Simulation summary

Formula & Space group & Case & Theory & Remark & Result \\
\hline
Ru & P63/mmc & Cu-N pair (Cu on Ru's site and interstitial N), 96-site supercell, 4.46 Å apart, sharing 1 host neighbour, N beside 6 Ru & RPBE on rescaled r²SCAN geometries & not checked against measurements; may not be converged with the k-mesh & E$_{bind}$ (> 0 attractive, < 0 repulsive) 0.029 eV \\
Rh & Fm$\bar{3}$m & defect pair of interstitial oxygen and off-center fluorine substituting for rhodium, supercell of 108 sites, d(F–O) = 2.81 Å, no host neighbors in common, CN(F–Rh) = 3, CN(O–Rh) = 4 & r²SCAN & not checked against measurements; may include binding to the vacancy beside F; the interaction reaches far, so further shells and periodic images may matter & E$_{bind}$ (> 0 attractive, < 0 repulsive) 0.355 eV \\
Cu & Fm$\bar{3}$m & substitutional Co-Cl pair (both on Cu sites), separated by 3.60 Å, their lattice sites by 3.57 Å, 4 host atoms adjacent to both, 108-site supercell & r²SCAN & this method missed its lab check on indium's pairs in Cu and Ag; a lower filling of the d orbitals may be missing & E$_{bind}$ (> 0 attractive, < 0 repulsive) -0.070 eV \\
Al & Fm$\bar{3}$m & substitutional Mn-Ti pair (both on Al sites), supercell with 108 lattice sites & r²SCAN & this method missed its lab check on indium's pairs in Cu and Ag; may not be converged with the k-mesh & binding energy of the lowest-energy configuration found (positive = attractive) 0.039 eV \\